Calculated properties

Al2S2Se in Immm by r2SCAN (remark: without LO-TO splitting) => highest phonon wavenumber at q = 0 (without LO–TO splitting) 393 cm^-1
Sr2N2H in C2/c by HSE06 => formation enthalpy -0.47 eV per atom
Hf4SiGe3 in Pm by PBEsol => vL (polycrystal) 4.722 km s⁻¹, shear sound speed (polycrystalline) 2.674 km s⁻¹, elastic-constant Debye temperature TD 340.9 K
Ge2N2O in Cmc21, +1% uniaxial strain along [010] by HSE06+BSE => BSE refractive index at 589 nm 2.105 [measured: Ge2N2O (phase not stated): refractive index = 1.8 (film, GeO2 layer nitrided by long ammonia anneal)]
Hf2TaNbC4 in P2/m by vdW-DF2 => density of electronic states g(E) within roughly 0.2 eV on either side of the Fermi level 0.339 states/eV per atom
CdRh2Al in Fm-3m by r2SCAN => formation enthalpy -0.59 eV per atom
BaSiTeO6 in P-6c2 by evGW0@r2SCAN => calculated direct band gap 6.857 eV
Ba2Co3S5 in Cmmm by PBEsol (remark: not the ground state; doubtful: it relaxed to a cell whose proportions differ from the given one's by over 8%) => volume per atom 21.9 Å3/atom